First-principles data

KTaO3 (Pm-3m), -2.4% biaxial strain in the (001) plane | SCAN | average electron effective mass 0.41 m0; vs expt.: unstrained KTaO3 (perovskite, Pm-3m): electron mass = 0.8 m_e (density-of-states, Seebeck coefficient)